{"formula": "aqueous conversion of [Ti(C2O4)(H2O)4]⁺ (octahedral, doublet, ligand bound by 2 carboxyl O) to [Ti(C2O4)(H2O)5]⁺ (capped octahedral, doublet, ligand bound by 2 carboxyl O)", "case": "balanced by liquid water; ligand, in any protonation state: oxalate", "xc": "ωB97M-V/SMD//B3LYP-D4 with 12 explicit outer waters and a learned potential's vibrations", "remark": "not checked against measurements; unsure by about 10 kJ/mol", "standard Gibbs energy change at 25 °C [kJ/mol]": 15.0}
{"formula": "aqueous conversion of [Zr(C7H3NO4)(OH)2(H2O)2] (pentagonal bipyramidal, singlet, ligand bound by 2 carboxyl O and 1 ring N) to [Zr(C7H3NO4)(OH)2(H2O)3] (dodecahedral, singlet, ligand bound by 2 carboxyl O and 1 ring N)", "case": "balanced by liquid water; ligand, in any protonation state: dipicolinate", "xc": "r2SCAN-D4/SMD//B3LYP-D4 with no outer waters", "remark": "not checked against measurements", "standard Gibbs energy change at 25 °C [kJ/mol]": 18.7}
{"formula": "aqueous conversion of [Pt(C2H7NO)2]²⁺ (square planar, singlet, ligand bound by 2 alcohol OH and 2 amine N, protonated at coordinated alcohol O ×2) to [Pt(C2H7NO)2(H2O)]²⁺ (square planar, singlet, ligand bound by 1 alcohol OH and 2 amine N, protonated at alcohol O and coordinated alcohol O)", "case": "balanced by liquid water; ligand, in any protonation state: ethanolamine", "xc": "ωB97M-V/SMD//B3LYP-D4 with 12 explicit outer waters and a learned potential's vibrations", "remark": "not checked against measurements; unsure by about 10 kJ/mol", "standard Gibbs energy change at 25 °C [kJ/mol]": 7.0}
{"formula": "aqueous conversion of [NbO(C3H2O4)(C3H3O4)(H2O)2] (pentagonal bipyramidal, singlet, ligand bound by 4 carboxyl O, protonated at carboxyl O) to [NbO(C3H3O4)(C3H4O4)(OH)2] (octahedral, singlet, ligand bound by 3 carboxyl O, protonated at carboxyl O ×3)", "case": "balanced by liquid water; ligand, in any protonation state: malonate", "xc": "ωB97M-V/SMD//B3LYP-D4 with 12 explicit outer waters and a learned potential's vibrations", "remark": "not checked against measurements; unsure by about 10 kJ/mol", "standard Gibbs energy change at 25 °C [kJ/mol]": 16.0}
{"formula": "the aqueous conversion of [Ce(C2H4NO2)3(H2O)3] (tricapped trigonal prismatic, doublet, ligand bound by 3 amine N and 3 carboxyl O) to [Ce(C2H4NO2)3(H2O)2] (dodecahedral, doublet, ligand bound by 3 amine N and 3 carboxyl O)", "case": "balanced by liquid water; ligand, in any protonation state: glycinate", "xc": "r2SCAN-D4/SMD//B3LYP-D4 with no outer waters", "remark": "not checked against measurements; Ce's f orbital was held fixed, which can move it by several kJ/mol", "standard Gibbs energy change at 25 °C [kJ/mol]": -0.9}
{"formula": "aqueous conversion of [CuF4(H2O)2]⁻ (octahedral, triplet) to [CuF4]⁻ (square planar, singlet)", "case": "water gained or lost referenced to the liquid", "xc": "LC-ωPBE-D3(BJ)/SMD//B3LYP-D4 with no outer waters", "remark": "not checked against measurements", "standard Gibbs energy change at 25 °C [kJ/mol]": -23.4}
{"formula": "the aqueous conversion of [Ca(C5H7O2)(OH)(H2O)3] (distorted octahedral, singlet, ligand bound by 2 carbonyl O) to [Ca(C5H7O2)(OH)(H2O)4] (capped trigonal prismatic, singlet, ligand bound by 2 carbonyl O)", "case": "balanced by liquid water; ligand, in any protonation state: acetylacetonate", "xc": "ωB97M-V/SMD//B3LYP-D4 with no outer waters", "remark": "not checked against measurements", "standard Gibbs energy change at 25 °C [kJ/mol]": 8.3}
{"formula": "aqueous conversion of [Ag(NO3)2(H2O)2]⁻ (roughly seesaw, singlet, ligand bound by 2 O) to [Ag(NO3)2]⁻ (linear, singlet, ligand bound by 2 O)", "case": "balanced by liquid water; ligand, in any protonation state: nitrate", "xc": "LC-ωPBE-D3(BJ)/SMD//B3LYP-D4 with no outer waters", "remark": "not checked against measurements", "standard Gibbs energy change at 25 °C [kJ/mol]": -21.6}
{"formula": "the aqueous conversion of [Ge(C2H5NO2)(OH)(H2O)]⁺ (trigonal pyramidal, singlet, ligand bound by 1 carboxyl O, protonated at amine N) to [Ge(C2H4NO2)(H2O)2]⁺ (seesaw, singlet, ligand bound by 1 amine N and 1 carboxyl O)", "case": "balanced by liquid water; ligand, in any protonation state: glycinate", "xc": "ωB97M-V/SMD//B3LYP-D4 with no outer waters", "remark": "not checked against measurements", "standard Gibbs energy change at 25 °C [kJ/mol]": 4.2}
{"formula": "aqueous conversion of [Mn(C3H2O4)(H2O)4]⁺ (octahedral, quintet, ligand bound by 2 carboxyl O) to [Mn(C3H3O4)(OH)(H2O)4]⁺ (octahedral, quintet, ligand bound by 1 carboxyl O, protonated at carboxyl O)", "case": "balanced by liquid water; ligand, in any protonation state: malonate", "xc": "PBE0-D3(BJ)/SMD//B3LYP-D4 with no outer waters", "remark": "not checked against measurements", "standard Gibbs energy change at 25 °C [kJ/mol]": 26.4}
{"formula": "aqueous conversion of [Zr(C4H4O5)(H2O)5]²⁺ (distorted capped trigonal prismatic, singlet, ligand bound by 1 alcohol O and 1 carboxyl O, protonated at carboxyl O) to [Zr(C4H4O5)(H2O)6]²⁺ (dodecahedral, singlet, ligand bound by 1 alcohol O and 1 carboxyl O, protonated at carboxyl O)", "case": "balanced by liquid water; ligand, in any protonation state: L-malate", "xc": "PBE0-D3(BJ)/SMD//B3LYP-D4 with no outer waters", "remark": "not checked against measurements", "standard Gibbs energy change at 25 °C [kJ/mol]": 11.1}
{"formula": "aqueous conversion of [Cu(C8H4O4)(H2O)4] (square pyramidal, doublet, ligand bound by 1 carboxyl O) to [Cu(C8H4O4)(H2O)3] (square pyramidal, doublet, ligand bound by 2 carboxyl O)", "case": "balanced by liquid water; ligand, in any protonation state: phthalate", "xc": "ωB97M-V/SMD//B3LYP-D4 with 12 explicit outer waters and a learned potential's vibrations", "remark": "not checked against measurements; unsure by about 10 kJ/mol", "standard Gibbs energy change at 25 °C [kJ/mol]": 6.0}